Calculated properties

At the r2SCAN level, orthorhombic GaSrAsTe (space group No. 36) shows a bulk modulus of 40 GPa. According to r2SCAN, tetragonal BeSiB2N4 (space group No. 121) has a bulk modulus of 307 GPa. According to r²SCAN+rVV10, InGaSe3 (space group Cm) has a bulk modulus of 33 GPa. According to r2SCAN, La2Au3In5 (space group Cmc21) has a bulk modulus of 78 GPa. At the PBEsol level, cubic Al8Ir7Os (space group No. 221) shows a bulk modulus of 250 GPa. According to r2SCAN, orthorhombic BeMgSi2N4 (space group No. 31) has a bulk modulus of 206 GPa. At the r2SCAN level, tetragonal RuSr3O5 (space group No. 123) shows a bulk modulus of 130 GPa. At the r²SCAN+U level, monoclinic WV2O8 (space group No. 14) shows a bulk modulus of 41 GPa.